At the LAK level, ordered ZnS0.4Te0.6 (No. 119) shows a calculated smallest direct gap of 1.718 eV.
At the SCAN+rVV10 level, MoB3 (No. 166) ((0001) biaxial strain, ε = +2.4%) shows a density of states within about 0.2 eV of the Fermi level of 0.108 states/eV per atom, an energy relative to the unstrained cell of 19.28 meV/atom and a mean in-plane stress, positive in tension of 13.77 GPa.
According to rev-vdW-DF2, AuBiTe2 (No. 166) (remark: without LO-TO splitting) has a highest zone-center phonon of 118 cm-1.
At the PET-OMat-S (machine-learned potential) level, NbAuAl2 (No. 123) ((100) biaxial strain, ε = +2%) shows an energy relative to the unstrained cell of 6.414 meV/atom and a mean in-plane stress, positive in tension of 2.846 GPa.
At the mBEEF level, CdY2Ag (P4/mmm) (-1.2% biaxial strain in the (001) plane) shows a volume of 25 Å³/atom.
According to PET-MAD-S 1.6+D3(BJ) (machine-learned potential), ZrSnSSe3 (P3m1) (at 2 GPa) has a volume of 24 Å³/atom.
According to HISS, ordered TlGaS1.5Te0.5 (No. 156) (at a pressure of 1.5 GPa) has a calculated band gap of 0.9 eV.
At the r2SCAN meta-GGA level, InGa2P3 (No. 156) ((0001) biaxial strain, ε = -0.8%) shows a volume of 22 Å³/atom.